N vacancy near the interface of Si3N4 on polar Al0.25Ga0.75N surfaces, 0.8 Å inside Al0.25Ga0.75N from its N-polar (000-1) interface with Si3N4 (interface 2), bonded to 3 Ga and 1 Si
functional: HSE06 hybrid DFT
remark: one site in one model; a metastable level; this method missed its lab check
vertical charge transition level above the Al0.25Ga0.75N VBM (charge +3 → +2): 1.96 eV
Franck-Condon shift in the final state of the +3 → +2 charge transition: 0.96 eV
mass-weighted distortion ΔQ (+3/+2): 3.5 amu^½ Å